{"compound": "free pair of neutral cobalt and hafnium atoms", "system": "lowest-energy electronic solution found, head-on encounter, energy as ECM", "method": "scalar-relativistic CCSD(T)", "remark": "not checked against measurements", "distance of closest approach (at 300 eV) [Å]": 0.838}
{"compound": "bare RuAl(110)", "system": "O atom (bonded to C, and to Ru of the surface; one of 4 alike) of intact adsorbed Cr(CO)6, coverage 1.00 per nm²", "method": "r2SCAN ΔSCF on r2SCAN+rVV10 geometries", "remark": "its lab check passed, but had no case like this; at best metastable, as a reacted form is lower", "core-level O 1s binding energy (from the Fermi level, calibrated to one measured line) [eV]": 530.84}
{"compound": "rutile TiO2 supercell (16 formula units) containing 1 oxygen vacancy and 2 La substituting for Ti", "system": "lowest-energy arrangement identified, zero stress, space group P1, ideal rutile cell setting with a ≤ b", "method": "LDA", "remark": "not checked against measurements; the rutile cell is partly reconstructed; the rutile cell can't hold a distortion that may lower it", "lattice constant a [Å]": 4.600, "lattice constant b [Å]": 4.675, "lattice constant c [Å]": 3.066, "volume per formula unit [Å³]": 32.87, "largest deviation of a cell angle from 90° [degrees]": 4.2}
{"compound": "a Si dangling bond (backed by three O) with added F near the interface of SiO2 on Si(110)", "system": "4.3 Å into the amorphous SiO2 from interface 2", "method": "r²SCAN", "remark": "one site in one model; the site was built around H, so may be tight; a lower structure may be missing; not checked against measurements", "binding energy (positive if bound) relative to interstitial F 5.9 Å into the amorphous SiO2 (Fermi level at the VBM of Si) [eV]": 3.65, "binding energy (positive if bound) relative to interstitial F 5.9 Å into the amorphous SiO2 (Fermi level at mid-gap of Si) [eV]": 3.65, "binding energy (positive if bound) relative to interstitial F 5.9 Å into the amorphous SiO2 (Fermi level at the CBM of Si) [eV]": 3.44}
{"compound": "gas-phase dissociative ionization e⁻ + TiCpH → TiCp + H⁺ + 2 e⁻", "method": "CCSD(T)//ωB97X-D3(BJ)", "remark": "not checked against measurements; a ground state's spin is unsure", "thermochemical threshold energy at 0 K [eV]": 16.80}
{"compound": "gaseous Mn(guan)2", "system": "guan: N,N'-diisopropyl-2-dimethylamidoguanidinato", "method": "ωB97M-V//PBE0-D3(BJ)", "ground-state spin multiplicity": 6}
{"compound": "the reaction CH3CH(CH3)NC(CH3)N* → CH3CH(CH2)NC(CH3)N* + H* on Al/Co-terminated CoAl(110)", "method": "optB88-vdW//rev-vdW-DF2", "remark": "not checked against measurements", "reaction energy (each species adsorbed separately) [eV]": -0.23}
{"compound": "TiH(N(CH3)2)2Cl adsorbed on Al-terminated Al3Ti(110)", "method": "rev-vdW-DF2", "net Bader charge on the adsorbate [e]": -1.66, "work function change on adsorption (one adsorbate per 1.4 nm²) [eV]": -0.52, "highest harmonic wavenumber of the adsorbate [cm-1]": 3023}